Computed values

| compound | method | remark | log10 of the forward rate constant in s⁻¹ (200 °C) | log10 of the forward rate constant in s⁻¹ (300 °C) | log10 of the forward rate constant in s⁻¹ (400 °C) |
|---|---|---|---|---|---|
| AlHI₂(ads) → AlI₂(ads) + H(ads) on IrAl(110) with mixed Al/Ir termination | harmonic transition-state theory on RPBE//rev-vdW-DF2 | a bond is so stretched that an adsorbate may be little more than its pieces | 11.7 | 12.0 | 12.2 |